## bare Ir(111) facet, reaction WF6 → WF5* + F* (dissociative adsorption), slab model with a 1.02 nm² lateral cell
r2SCAN+rVV10 results
remark: this method missed its lab check on barriers; the saddle may be that of another motion
activation barrier (from the adsorbed state): 0.53 eV
transition-state energy (relative to the separated reactants): 0.07 eV
reverse barrier: 0.14 eV
overall barrier (largest rise from any state to a later one): 0.53 eV

## hydroxylated wurtzite ZnO(0001) (5.6 bridging OH nm⁻²), reaction O-H* + SiH3(NiPr2) → O-SiH3* + HNiPr2 (first ligand exchange), slab model with a 1.08 nm² lateral cell
rev-vdW-DF2//r2SCAN+rVV10 results
remark: r2SCAN+rVV10 missed its lab check on barriers; a barrierless path may exist; a higher saddle may lie on the way; other bonds change too; the polar slab has an unscreened field
activation barrier (from the adsorbed state): 0.15 eV

## fully Si–OH terminated 4H-SiC(0001) surface, reaction O-H* + SiH3(NiPr2) → O-SiH3* + HNiPr2 (first ligand exchange), slab model with a 0.98 nm² lateral cell
HSE06-D3(BJ)//r2SCAN+rVV10 results
remark: r2SCAN+rVV10 missed its lab check on barriers; a higher saddle may lie on the way; a lower path may exist; on the hexagonally stacked one of this polytype's two terraces
activation barrier (from the adsorbed state): 0.68 eV
transition-state energy (relative to the separated reactants): 0.13 eV

## α-cristobalite SiO2(101) at a hydroxyl coverage of 4.9 nm⁻² (one OH per silanol Si), reaction Mg-O-H* + Zr(NMe2)4 → Mg-O-Zr(NMe2)3* + HNMe2 (next cycle's ligand exchange; following O-H* + MgCp2 → O-Mg(C5H5)* + CpH and then O-Mg(C5H5)* + H2O → O-Mg(OH)* + CpH; the grafted Mg is bonded to two O and one OH of the surface), simulation box cross-sectional area: 1.63 nm2
RPBE//r2SCAN+rVV10 results
remark: r2SCAN+rVV10 missed its lab check on barriers; a barrierless path may exist; a lower path may exist; the starting surface has a lower form
activation barrier (from the adsorbed state): 0.53 eV
transition-state energy (relative to the separated reactants): -0.23 eV
reverse barrier (from the adsorbed products): 1.11 eV
overall barrier (largest rise from any state to a later one, desorption included): 0.53 eV

## Si(110) covered by 1 ML F (one per top Si atom), etch step (*Si)SiF3 + Br(g) → *Si• + SiBrF3(g) (Br• breaking the last Si-Si back bond; once the site has reacted with 2 F2), periodic surface cell, 1.25 nm² in area
rev-vdW-DF2//r2SCAN+rVV10 results
remark: r2SCAN+rVV10 missed its lab check on barriers; a lower path may exist; semilocal DFT tends to lower or remove radicals' barriers
activation barrier (from the adsorbed state): 0.30 eV
reverse barrier (from the adsorbed products): 3.14 eV
overall barrier (largest rise from any state to a later one, desorption included): 0.30 eV

## (-111) surface of monoclinic HfO2, hydroxylated with 2.3 terminal and 2.3 bridging OH per nm², reaction O-H* + SnCl4 → O-SnCl3* + HCl (first ligand exchange), simulation box cross-sectional area: 1.31 nm2
r2SCAN+rVV10 results
remark: this method missed its lab check on barriers; a lower path may exist
activation barrier (from the adsorbed state): 1.22 eV
transition-state energy (relative to the separated reactants): -0.95 eV
reverse barrier (from an intermediate): 1.40 eV
overall barrier (largest rise from any state to a later one, desorption included): 1.46 eV

## clean (001) surface of germanium with 2×1 periodicity, reaction B2H6(g) → BH3* + BH3* (dissociative adsorption; the two halves go to neighbouring atoms of two dimers in one row) at whichever two nearby dimer atoms give the lowest path (bare Ge and bare Ge), slab model with a 2.56 nm² lateral cell
r2SCAN+rVV10 results
remark: this method missed its lab check on barriers
activation barrier (from an intermediate): 1.14 eV
transition-state energy (relative to the separated reactants): 0.48 eV
reverse barrier: 0.52 eV
overall barrier (largest rise from any state to a later one): 1.14 eV

## TiN(100) at zero adsorbate coverage, etch step ClF3(g) → Cl (on 1 Ti) + 3 F (each on 1 Ti) (ClF3 breaking its Cl-F bond), periodic surface cell, 1.16 nm² in area
r2SCAN+rVV10 results
remark: not checked against measurements; no saddle was found
activation barrier (from the start of the path): 0.00 eV

## clean AlAs(110), reaction SbH3(g) → SbH2* + H* (dissociative adsorption; SbH2 goes to the Al atom and H to the As atom) at two bonded surface atoms (bare Al and bare As), 1.36 nm² cell
RPBE//r2SCAN+rVV10 results
remark: r2SCAN+rVV10 missed its lab check on barriers
activation barrier (from the adsorbed state): 0.82 eV
transition-state energy (relative to the separated reactants): 0.64 eV
reverse barrier: 0.45 eV

## ZrN(100) at zero adsorbate coverage, etch step *NH2 + *NH → *N + NH3(g) (NH3 forming from NH2 and a neighbouring NH; once the site has reacted with 3 HCl), periodic surface cell, 1.36 nm² in area
RPBE//r2SCAN+rVV10 results
remark: not checked against measurements; a higher saddle may lie on the way; its electronic state is in doubt; the initial surface may have a lower form; the saddle covers only a later part of the step
activation barrier: 0.40 eV
overall barrier (largest rise from any state to a later one, desorption included): 0.78 eV

## uncovered InAs (110) crystal face, etch step CH3Cl(g) → CH3 (on 1 As) + Cl (on 1 In) (CH3Cl breaking its C-Cl bond), simulation box with 1.57 nm² in-plane area
HSE06-D3(BJ)//r2SCAN+rVV10 results
remark: not checked against measurements
activation barrier (from the adsorbed state): 0.68 eV
transition-state energy (relative to the separated reactants): 0.09 eV
reverse barrier: 1.61 eV

## amorphous Y2Si2O7 network, reaction Si-O + HF → Si-F + H-O of one molecule with one Si-O bond, at the bond with the most stable TS found
rev-vdW-DF2 on r2SCAN+rVV10 geometries results
remark: barely checked against measurements; a learned potential made the glass; probably about 0.2 eV too low, to judge by coupled cluster on molecules; the search is unsure in glasses with a metal; the molecule may have easier ways to react; the attacked bond doesn't fully break; includes the molecule's move from another atom, where it may react more easily
activation barrier (from the molecule's lowest state beside the bond): 0.26 eV

## (110) RuAl with 1.0 F nm⁻² on its terrace, etch step *RuF3 + *F → RuF4(g) (the Ru is an adatom, and takes F from the terrace), periodic surface cell, 1.00 nm² in area
rev-vdW-DF2//r2SCAN+rVV10 results
remark: not checked against measurements; a higher saddle may lie on the way; its electronic state is in doubt; r2SCAN+rVV10's magnetism here may be an artefact
activation barrier: 1.15 eV
reverse barrier (from the adsorbed products): 0.14 eV

## amorphous LaAlO3 network, reaction Al-O + CH3OH → Al-OCH3 + H-O of one molecule with one Al-O bond, one representative bond, r = 1.75 Å, attacked atom Al (neighbors O ×4), leaving atom O (neighbors Al ×2, La ×2, angles to the bond 85°/121°/126°)
r2SCAN+rVV10 results
remark: barely checked against measurements; a learned potential made the glass; other bonds change too; probably about 0.2 eV too low, to judge by coupled cluster on molecules; the search is unsure in glasses with a metal; includes the molecule's move from another atom, where it may react more easily; the attacked bond doesn't fully break; a higher saddle may lie on the way
activation barrier (from the molecule's lowest state beside the bond): 0.68 eV

## hydroxylated α-Al2O3(0001) with 15.3 bridging OH per nm², reaction O-H* + GeF4 → O-GeF3* + HF (first ligand exchange), simulation box cross-sectional area: 1.37 nm2
RPBE//r2SCAN+rVV10 results
remark: r2SCAN+rVV10 missed its lab check on barriers
activation barrier (largest rise from a minimum to a saddle): 0.33 eV
transition-state energy (relative to the separated reactants): 0.11 eV
reverse barrier (from an intermediate): 0.24 eV

## (2×1) Si0.5Ge0.5(100) with one hydrogen atom chemisorbed on each atom of the surface dimers, etch step (*Si)Ge(OH)3 + H2O(g) + H2O(g) → *SiH + Ge(OH)4(g) + H2O(g) (H2O breaking the last Ge-Si back bond, with a second H2O as the proton's relay; once the site has reacted with 2 H2O), reacting Ge initially has nearest neighbors O at 1.78, 1.79 and 1.80 Å and Si at 2.39 Å and loses its bond to the one at 2.39 Å, 1.22 nm² cell
HSE06-D3(BJ)//r2SCAN+rVV10 results
remark: r2SCAN+rVV10 missed its lab check on barriers; a lower path may exist; one random arrangement of the alloy
activation barrier (from the adsorbed state): 1.96 eV
transition-state energy (relative to the separated reactants): 0.92 eV
overall barrier (largest rise from any state to a later one, desorption included): 1.96 eV

## (0001) facet of LaF3, ligand transfer F* + AlH(CH3)2 → H* + AlF(CH3)2, which hands H to a top La atom (originally bonded to 9 F), periodic surface cell, 1.33 nm² in area
HSE06-D3(BJ)//r2SCAN+rVV10 results
remark: r2SCAN+rVV10 missed its lab check on barriers; a higher saddle may lie on the way; a lower path may exist; other bonds change too; the barrier may be largely the molecule's release from another site; the saddle may be that of another motion
activation barrier (from the adsorbed state): 0.88 eV
transition-state energy (relative to the separated reactants): -0.98 eV
reverse barrier (from the adsorbed products): 0.31 eV
overall barrier (largest rise from any state to a later one, desorption included): 2.32 eV

## GaN(0001), with three F for every four top Ga atoms, ligand transfer F* + Hacac → acac* + HF, which hands acac to a top Ga atom (originally bonded to 3 N and 3 F), 1.40 nm² cell
HSE06-D3(BJ)//r2SCAN+rVV10 results
remark: r2SCAN+rVV10 missed its lab check on barriers; a higher saddle may lie on the way; other bonds change too; the barrier may be largely the molecule's release from another site; the polar slab has an unscreened field
activation barrier (from the adsorbed state): 0.48 eV
transition-state energy (relative to the separated reactants): -2.61 eV
reverse barrier (from the adsorbed products): 0.39 eV

## boron-doped amorphous silica (4 B per 15 Si, Si30B8O72 supercell), reaction B-O + H2 → B-H + H-O of one molecule with one B-O bond, at the bond with the most stable TS found
PBE0-D3(BJ) on r2SCAN+rVV10 geometries results
remark: barely checked against measurements; the glass is a bond-switching model; probably about 0.2 eV too low, to judge by coupled cluster on molecules
activation barrier (from the molecule's lowest state beside the bond): 1.82 eV

## clean GaAs(111)A-(2×2) surface, reaction H2S(g) → SH* + H* (dissociative adsorption; SH goes to the Ga atom and H to the As atom) at two bonded surface atoms (bare Ga and bare As), slab model with a 1.66 nm² lateral cell
ωB97M-V//r2SCAN+rVV10 results
remark: r2SCAN+rVV10 missed its lab check on barriers
activation barrier (from the adsorbed state): 0.94 eV
transition-state energy (relative to the separated reactants): 0.52 eV
reverse barrier: 1.17 eV

## a-Ta2O5 surface, OH coverage 4.7 nm⁻², reaction O-H* + AlCl3 → O-AlCl2* + HCl (first ligand exchange), slab model with a 1.27 nm² lateral cell
rev-vdW-DF2//r2SCAN+rVV10 results
remark: r2SCAN+rVV10 missed its lab check on barriers; a higher saddle may lie on the way; one patch of a glass that a learned potential made; other bonds change too
activation barrier (from the adsorbed state): 1.18 eV

## amorphous GeS2 network, reaction S-S + CH3OH → S-OCH3 + H-S of one molecule with one S-S bond, at the bond with the most stable TS found
PBE0-D3(BJ) on r2SCAN+rVV10 geometries results
remark: barely checked against measurements; a learned potential made the glass; probably about 0.2 eV too low, to judge by coupled cluster on molecules; a higher saddle may lie on the way
activation barrier (from the molecule's lowest state beside the bond): 2.46 eV

## bare In0.5Ga0.5As(110), etch step *InCl2 + Cl2(g) → *InCl2-Cl + Cl (on 1 As and 1 In), where Cl is shared with In (Cl2 splitting its Cl-Cl bond; once the site has reacted with 2 Cl2), 1.46 nm² cell
r2SCAN+rVV10 results
remark: not checked against measurements; a barrierless path may exist; a lower path may exist; a surface atom is also pulled from its site; the alloy is an ordered stand-in; the saddle may be that of another motion
activation barrier (from an intermediate): 0.30 eV
transition-state energy (relative to the separated reactants): -0.47 eV
overall barrier (largest rise from any state to a later one): 0.30 eV

## amorphous HfSiO4 network, reaction Hf-O + CH3OH → Hf-OCH3 + H-O of one molecule with one Hf-O bond, reaction at one typical 2.19 Å bond, where the attacked Hf has 7 O ligands and the departing O binds 1 Si and 2 Hf at 87° and 136° to that bond
r2SCAN on r2SCAN+rVV10 geometries results
remark: barely checked against measurements; a learned potential made the glass; other bonds change too; probably about 0.2 eV too low, to judge by coupled cluster on molecules; the search is unsure in glasses with a metal; includes the molecule's move from another atom, where it may react more easily; the attacked bond doesn't fully break
activation barrier (from the molecule's lowest state beside the bond): 2.99 eV